Calculated properties

We ran PBE+D3(BJ) on a sheet of Ga2SeS (space group P3m1) (1 layer) (remark: doubtful) and found that its valence band maximum below the vacuum level is 6.2 eV. When TiTaGe2 (010) (space group Amm2, no. 38) (8.9 Å thick film) is calculated with DFT (PBE), the work function is 3.8 eV. When Bi replacing Se (BiSe) in SnWS3Se (space group P3m1, no. 156) (biaxial ε∥ = -1% on (0001), doping level 1/4) is calculated with PET-OMat-S+D3(BJ) (machine-learned potential), the substitution energy E_sub is 1.7 eV. When WMoS2Te2 (space group Cm, no. 8) is calculated with hybrid DFT (HSE06), the theoretical bandgap energy is 0.9 eV.